* θ-Al2O3 (C2/m), aluminum–oxygen divacancy (V_{Al}–V_{O}), most favourable atomic arrangement for each defect charge: DD-r²SCAN (remark: not checked against measurements) relaxation volume ΔV_rel of the -1 charge state, Fermi energy at the valence band edge -2.7 Å3, charge-state -1 relaxation volume, Fermi level pinned to the conduction band edge -10.0 Å3, dE_f/dε_∥ ((001) biaxial strain, tension positive, charge state -1, EF = E_VBM) 207 meV/%, linear coefficient of E_f(ε) for uniaxial stress in the [100] direction, ε > 0 in tension, charge state -1, εF at the VBM -15 meV/%
* hcp Ru (P6_3/mmc), Sn–vacancy pair (Sn_{Ru}–V_{Ru}), in the energetically most favorable arrangement on its migration route: GGA-PBEsol (remark: a rival form or path lies close; this method missed its lab check) relaxation volume 1.6 Å3
* Cu (Fm-3m), Zr on Cu's site: r2SCAN meta-GGA (remark: the same calculation in PBEsol missed its lab check) relaxation volume 11.9 Å3, dE_f/dε for biaxial strain in the (111) plane, tension positive -155 meV/%, dE_f/dε (uniaxial stress ∥ [100], tensile ε > 0) -20 meV/%
* tetragonal MoSi2, Au atom occupying a Mo lattice site (Au_{Mo}): r2SCAN meta-GGA (remark: not checked against measurements) relaxation volume 6.4 Å3, dE_f/dε for biaxial strain in the (001) plane, tension positive -202 meV/%, dE_f/dε (uniaxial stress ∥ [100], tensile ε > 0) -77 meV/%
* bixbyite In2O3 (Ia-3), N on O's site next to a vacancy of In, in its lowest form at each charge: HSE06 hybrid DFT (remark: an unsure charge correction; not checked against measurements) relaxation volume ΔV_rel of the +4 charge state, Fermi energy at the valence band edge 13.4 Å3, charge-state +4 relaxation volume, Fermi level pinned to the conduction band edge 37.2 Å3
* wurtzite AlN (P6_3mc), Ge atom occupying an Al lattice site (Ge_{Al}), most favourable atomic arrangement for each defect charge: r2SCAN meta-GGA (remark: not checked against measurements) relaxation volume ΔV_rel of the +1 charge state, Fermi energy at the valence band edge 0.8 Å3, charge-state +1 relaxation volume, Fermi level pinned to the conduction band edge 7.5 Å3, dE_f/dε_∥ ((001) biaxial strain, tension positive, charge state +1, EF = E_VBM) 98 meV/%, linear coefficient of E_f(ε) for uniaxial stress in the [100] direction, ε > 0 in tension, charge state +1, εF at the VBM 35 meV/%
* B2 RuAl (Pm-3m), Zn atom occupying an Al lattice site (Zn_{Al}): GGA-PBEsol (remark: not checked against measurements) relaxation volume 0.0 Å3, dE_f/dε for biaxial strain in the (001) plane, tension positive 0 meV/%, dE_f/dε (uniaxial stress ∥ [100], tensile ε > 0) 0 meV/%
* 4H-SiC, Os atom occupying a Si lattice site (Os_{Si}), most favourable atomic arrangement for each defect charge: r2SCAN meta-GGA (remark: not checked against measurements) relaxation volume ΔV_rel of the 0 charge state 6.2 Å3, biaxial strain coefficient of the formation energy, (001) plane, tensile strain positive, charge state q = 0 -156 meV/%, slope of defect formation energy vs. axial tensile strain, uniaxial stress in the [100] direction, q = 0 -62 meV/%
* Ni (Fm-3m), Re at a substitutional site (Re_{Ni}): GGA-PBEsol (remark: the same calculation in RPBE missed its lab check) relaxation volume 3.8 Å3, dE_f/dε for biaxial strain in the (111) plane, tension positive -77 meV/%, dE_f/dε (uniaxial stress ∥ [100], tensile ε > 0) -15 meV/%
* Si (P63/mmc), Sn on Si's site at the I3 (T2) stacking fault on (0001), charge 0: r²SCAN (VASP) V_rel (far from the fault) 11.1 Å3
* HfSi2 (Cmcm), native Hf interstitial (Hf_{i}), non-split, open-site interstitial, lowest E_f of those found: r2SCAN meta-GGA relaxation volume in a 108-site supercell 34.3 Å3, Q_Bader(Hf_i) 0.65 e
* Al2Ti (Cmmm), Ti-on-Al antisite (Ti_{Al}), the 2d Al site, with the a axis shorter than b: r2SCAN meta-GGA (remark: it's magnetic in only some functionals) relaxation volume in a 216-site supercell 4.3 Å3, separation between the defect atom and its nearest Ti neighbour 2.78 Å, Bader charge of the Ti defect atom 0.73 e, local magnetic moment of the Ti defect atom, positive when parallel to the cell's total moment 1.00 μB
* MnP-type NiSi, F in an interstitial position (F_{i}), in the energetically most favorable arrangement on its migration route: GGA-PBEsol (remark: a rival form or path lies close; not checked against measurements) relaxation volume 15.4 Å3
* cubic ZrN, F in an interstitial position (F_{i}), in the energetically most favorable arrangement on its migration route: r2SCAN meta-GGA (remark: not checked against measurements) relaxation volume 11.2 Å3
* α-quartz SiO2 (P3221), interstitial As, in the lowest form on its migration path: r2SCAN meta-GGA (remark: a rival form or path lies close; depends on the cell's size; not checked against measurements) relaxation volume ΔV_rel of the -1 charge state, Fermi energy at the valence band edge 41.0 Å3, charge-state -1 relaxation volume, Fermi level pinned to the conduction band edge 26.1 Å3
* monoclinic ZrO2 (P21/c), interstitial F next to interstitial H, in its lowest form at each charge: r2SCAN meta-GGA (remark: the pair may not be bound; not checked against measurements) relaxation volume ΔV_rel of the -2 charge state, Fermi energy at the valence band edge 7.4 Å3, charge-state -2 relaxation volume, Fermi level pinned to the conduction band edge 7.1 Å3, dE_f/dε_∥ ((001) biaxial strain, tension positive, charge state -2, EF = E_VBM) -72 meV/%, linear coefficient of E_f(ε) for uniaxial stress in the [100] direction, ε > 0 in tension, charge state -2, εF at the VBM -86 meV/%
* β-Si3N4, vanadium atom occupying a Si lattice site, most favourable atomic arrangement for each defect charge: HSE06 hybrid DFT (remark: not checked against measurements) relaxation volume ΔV_rel of the 0 charge state 5.7 Å3
* rock-salt TaC (Fm-3m), O on C's site next to a vacancy of C, in the lowest form on its migration path: r2SCAN meta-GGA (remark: not checked against measurements) relaxation volume -0.7 Å3
* Pt2Al3 (P-3m1), off-center C on Pt's site: r2SCAN meta-GGA relaxation volume in a 180-site supercell -5.0 Å3, separation between the defect atom and its nearest Al neighbour 1.93 Å, displacement of the C defect atom from its site center 0.83 Å, Bader charge of the C defect atom -2.98 e
* HfZrO4 (Pc), N–Si complex (N_{O}–Si_{Hf}), ordered alloy, lowest-energy configuration for each charge state: r2SCAN meta-GGA (remark: not checked against measurements) relaxation volume ΔV_rel of the +2 charge state, Fermi energy at the valence band edge 2.5 Å3, charge-state +2 relaxation volume, Fermi level pinned to the conduction band edge 6.6 Å3
* RuSi (Pm-3m), Pt atom occupying a Si lattice site (Pt_{Si}): r2SCAN meta-GGA relaxation volume in a 216-site supercell 5.3 Å3, separation between the defect atom and its nearest Ru neighbour 2.62 Å, Bader charge of the Pt defect atom -0.56 e
* diamond (C), Re at a substitutional site (Re_{C}), most favourable atomic arrangement for each defect charge: HSE06 hybrid DFT relaxation volume ΔV_rel of the 0 charge state 14.3 Å3, min. slope of formation energy vs. (001) biaxial tensile strain across orientational variants of the defect, charge 0 -768 meV/%, max. slope of formation energy vs. (001) biaxial tensile strain across orientational variants of the defect, charge 0 -686 meV/%, strain sensitivity of the defect formation energy under [110] uniaxial tensile stress, signed minimum over orientations (q = 0) -380 meV/%, dE_f/dε for uniaxial stress ∥ [110] (ε > 0 in tension, q = 0, max. over orientations) -340 meV/%
* wurtzite GaN (P6_3mc), Ge in an interstitial position (Ge_{i}), in the energetically most favorable arrangement on its migration route: GGA-PBEsol (remark: a rival form or path lies close; not checked against measurements) relaxation volume ΔV_rel of the +2 charge state, Fermi energy at the valence band edge 21.2 Å3, charge-state +2 relaxation volume, Fermi level pinned to the conduction band edge 32.4 Å3
* monoclinic Ga2O3, Pb atom occupying a Ga lattice site (Pb_{Ga}), most favourable atomic arrangement for each defect charge: r2SCAN meta-GGA (remark: not checked against measurements) relaxation volume ΔV_rel of the -1 charge state, Fermi energy at the valence band edge 20.0 Å3, charge-state -1 relaxation volume, Fermi level pinned to the conduction band edge 12.8 Å3, dE_f/dε_∥ ((001) biaxial strain, tension positive, charge state -1, EF = E_VBM) -352 meV/%, linear coefficient of E_f(ε) for uniaxial stress in the [100] direction, ε > 0 in tension, charge state -1, εF at the VBM -71 meV/%
* hexagonal La2O3 (P-3m1), Zr on La's site, in its lowest form at each charge: HSE06 hybrid DFT (remark: not checked against measurements) relaxation volume ΔV_rel of the +1 charge state, Fermi energy at the valence band edge -8.6 Å3, charge-state +1 relaxation volume, Fermi level pinned to the conduction band edge -7.8 Å3, dE_f/dε_∥ ((001) biaxial strain, tension positive, charge state +1, EF = E_VBM) 110 meV/%, rate of change of the formation energy with uniaxial-stress tensile strain along [100], q = +1, Fermi energy at the valence band edge, lowest value over orientations -2 meV/%, formation energy change per unit tensile strain under [100] uniaxial stress, highest value over orientations, q = +1, EF at the valence band maximum 61 meV/%
* L12 Al3Sc, Zr atom occupying an Al lattice site (Zr_{Al}): RPBE (remark: not checked against measurements) relaxation volume 14.1 Å3, (dE_f/dε_∥)_min over orientations, (001) biaxial strain, tension positive -129 meV/%, maximum dE_f/dε over defect orientations for biaxial tensile strain in the (001) plane -85 meV/%, strain sensitivity of the defect formation energy under [100] uniaxial tensile stress, signed minimum over orientations -71 meV/%, dE_f/dε for uniaxial stress ∥ [100] (ε > 0 in tension, max. over orientations) -35 meV/%
* wurtzite ZnO, Mg atom occupying a Zn lattice site (Mg_{Zn}), most favourable atomic arrangement for each defect charge: HSE06 hybrid DFT (remark: not checked against measurements) relaxation volume ΔV_rel of the 0 charge state -0.3 Å3, biaxial strain coefficient of the formation energy, (001) plane, tensile strain positive, charge state q = 0 -3 meV/%, slope of defect formation energy vs. axial tensile strain, uniaxial stress in the [100] direction, q = 0 -1 meV/%
* Rh (Fm-3m), Co on Rh's site: RPBE (remark: the same calculation in PBEsol missed its lab check) relaxation volume -2.2 Å3, dE_f/dε for biaxial strain in the (111) plane, tension positive 48 meV/%, dE_f/dε (uniaxial stress ∥ [100], tensile ε > 0) 13 meV/%
* CoSi (P213), interstitial P: r2SCAN meta-GGA (remark: a host atom left its site as it relaxed) relaxation volume in a 216-site supercell 19.6 Å3, separation between the defect atom and its nearest Si neighbour 2.04 Å, Bader charge of the P defect atom -1.65 e
* HfSiO4 (I4_1/amd), N atom occupying an O lattice site (N_{O}), most favourable atomic arrangement for each defect charge: HSE06 hybrid DFT (remark: not checked against measurements) relaxation volume ΔV_rel of the -1 charge state, Fermi energy at the valence band edge 3.3 Å3, charge-state -1 relaxation volume, Fermi level pinned to the conduction band edge -0.7 Å3, dE_f/dε_∥ ((001) biaxial strain, tension positive, charge state -1, EF = E_VBM) -46 meV/%, rate of change of the formation energy with uniaxial-stress tensile strain along [100], q = -1, Fermi energy at the valence band edge, lowest value over orientations -23 meV/%, formation energy change per unit tensile strain under [100] uniaxial stress, highest value over orientations, q = -1, EF at the valence band maximum -20 meV/%
* CuAl (C2/m), interstitial H, cell with β = 125°: r2SCAN meta-GGA relaxation volume in a 240-site supercell 2.2 Å3, separation between the defect atom and its nearest Cu neighbour 1.64 Å, Bader charge of the H defect atom -0.80 e
* monoclinic HfO2 (P2_1/c), Si–O complex (Si_{Hf}–O_{i}), most favourable atomic arrangement for each defect charge: DD-r²SCAN (remark: not checked against measurements) relaxation volume ΔV_rel of the 0 charge state 6.4 Å3, biaxial strain coefficient of the formation energy, (001) plane, tensile strain positive, charge state q = 0 37 meV/%, slope of defect formation energy vs. axial tensile strain, uniaxial stress in the [100] direction, q = 0 17 meV/%